Simulation summary

hybrid DFT (HSE06) run on EuAl2Ge2 [P-3m1], neutral Al_Ge defect, calculated in a cell of 30 atoms finished: density of states within about 0.4 eV of the Fermi level = 0.189 states/eV per atom, spin polarisation near the Fermi level = 33.13 %, net spin moment of the cell = 41.45 μB, largest spin moment on one atom = 6.904 μB
SCAN+rVV10 run on Cu2CdSiS4 [I-42m] finished: mean electron effective mass = 0.21 m_e
MACE-MPA-0 (machine-learned potential) run on ScAu4 [C2/m], neutral V_Sc defect, 30-atom supercell, Sc-rich conditions finished: formation energy = 3.0 eV
DFT (r2SCAN) run on Mn2AsSb [P-6m2], (11-20) surface plane, film 5.6 angstroms in thickness finished: surface energy = 1.0 J/m2
hybrid DFT (HSE06) run on BaMg2FeH8 [P-3m1], (10-10) surface, 11.7 Å film finished: computed band gap = 3.6 eV
DFT (PBEsol) run on BaIrRh2In4 [R-3m] finished: elastic constant C33 = 88.36 GPa, elastic constant C44 = 39.35 GPa, Poisson's ratio (Hill average) = 0.270, longitudinal speed of sound in a polycrystal = 3.758 km/s, transverse speed of sound in a polycrystal = 2.110 km/s, elastic Debye temperature = 249.4 K
r2SCAN+SOC run on MgHfBi [P4/nmm], (100) surface plane, film 8.7 angstroms in thickness finished: surface energy = 1.1 J/m2
MACE-MPA-0 (machine-learned potential) run on BeHg2Te3 [Cmc21], (100) surface plane, film 6.5 angstroms in thickness finished: surface energy = 0.1 J/m2
PET-OMAD-S (machine-learned potential) run on LaZnGe [Cmcm] finished: bulk modulus = 73 GPa
AK13 run on MgZnGa2Al2O8 [Imm2] finished: mean electronic relative permittivity = 3.140, long-wavelength refractive index (mean over directions) = 1.772
DFT (PBEsol) run on SrSn2Te3 [Immm] (remark: without LO-TO splitting) finished: highest zone-center phonon frequency = 157 cm-1
HSE03 run on Sc3As2S [Immm] finished: computed band gap = 0.0 eV
DFT (LDA) run on InNiSb [F-43m], (110) surface plane, film 8.7 angstroms in thickness finished: density of states within about 0.2 eV of the Fermi level = 0.344 states/eV per atom
DFT (PBEsol) run on Sc2Ru3In [Cmmm], (100) surface plane, film 6.6 angstroms in thickness finished: computed band gap = 0.0 eV
r2SCAN+rVV10+SOC run on Ba3SiI2 [Fddd] (remark: doubtful: it includes the strain energy of another functional's geometry) finished: formation energy = -1.5 eV/atom
PET-OMAD-S (machine-learned potential) run on La2AlSi [Pmc21] finished: formation energy = -0.6 eV/atom
hybrid DFT (HSE06) run on Al6PAs5 [C222], neutral P_Al defect (next to 3 As and 1 P), supercell size: 48 atoms, reference: pure elements finished: formation energy = 3.3 eV
r2SCAN+SOC run on Zr3Ti2Ag [P4/mmm], (110) surface plane, film 4.3 angstroms in thickness finished: density of states within about 0.2 eV of the Fermi level = 1.071 states/eV per atom
DFT (PBEsol) run on A15 Ti3Ir, Sb_Ti defect, 1 of 24 replaced finished: density of states within about 0.4 eV of the Fermi level = 1.233 states/eV per atom
hybrid DFT (HSE06) run on La2CoRhO6 [R-3], (11-20) surface, 5.6 Å film finished: ionization energy = 5.9 eV
r2SCAN-L run on Y2IrSi2 [C2/m], Ge substituting for Si (next to 1 Ir, 1 Si and 7 Y), 1 in 12 (remark: doubtful: the average over energy may be far from the value at the Fermi level itself, and can even change the other way) finished: density of states within about 0.4 eV of the Fermi level = 0.581 states/eV per atom
DFT (PBEsol) run on Ir2Rh3Ni2 [P-1] finished: density of states within about 0.4 eV of the Fermi level = 1.380 states/eV per atom
DFT (LDA) run on MoI3 [Pmmn], Se_I defect (site 2 of 4), 1 of 24 replaced (remark: doubtful: the cell may not be fully relaxed) finished: largest spin moment on one atom = 2.338 μB
PET-OMAD-S (machine-learned potential) run on ZrB2 [P-3m1], Na substituting for Zr, 1 in 18 finished: substitution energy = 4.4 eV
LAK run on Pb6Sn2Se3Te5 [Amm2], neutral V_Te defect (site 4 of 4), supercell size: 32 atoms, reference: pure elements (remark: doubtful: it includes the strain energy of another functional's geometry) finished: formation energy = 1.5 eV
DFT (LDA) run on SnGeS2SeTe [P1] (remark: doubtful: it includes the strain energy of another functional's geometry) finished: energy of mixing from Ge2S2SeTe and Sn2S2SeTe in the Pm structure = 24.94 meV/atom
DFT (LDA) run on HfZr3NbN5 [Imm2], (010) surface plane, film 4.5 angstroms in thickness (remark: doubtful: it includes the strain energy of another functional's geometry) finished: surface energy = 1.8 J/m2
hybrid DFT (HSE06) run on Mg4In5Ga [P4/mmm], (110) surface, 9.1 Å film finished: work function = 4.0 eV
N12 run on RbNa4I5 [C2/m], (110) surface plane, film 8.8 angstroms in thickness finished: computed band gap = 3.4 eV
optB88-vdW run on RuAgF6 [P-31c] finished: largest spin moment on one atom = 1.906 μB
DSH run on monoclinic InTaO4, Zn_In defect, 1 of 4 replaced finished: computed gap between filled and empty levels = 0.000 eV, net spin moment of the cell = 1 μB, largest spin moment on one atom = 0.183 μB
PET-OMat-S (machine-learned potential) run on NbPd6Cu [P4/mmm], neutral Cu_Nb defect, supercell size: 32 atoms, reference: pure elements finished: formation energy = 1.9 eV